Computed values

compound  case  theory  Zn 4s component of the MO hosting the attached electron after geometry relaxation of the anion [%]  H 1s component of the MO hosting the attached electron after geometry relaxation of the anion [%]  I 5p component of the MO hosting the attached electron after geometry relaxation of the anion [%]  excess-electron orbital weight outside the occupied free-atom shells (relaxed anion) [%]  r.m.s. radius of the attached electron's orbital in the geometry-optimised anion [Å]
gaseous ZnHI  name: hydridoiodozinc  ωB97M-V//ωB97X-D3(BJ)  40  21  11  26  2.2